DFT results

crystal	system	method	minimum Cu-Ir distance [angstrom]	Bader charge of the Cu solute [e]	segregation-induced normal expansion of the grain boundary, relative to the undecorated boundary [angstrom]
Cu at the Σ7 (321)[-111] symmetric tilt grain boundary in fcc Ir	substituting for Ir, 1.21 solute atoms per nm²	r2SCAN	2.71	0.39	-0.02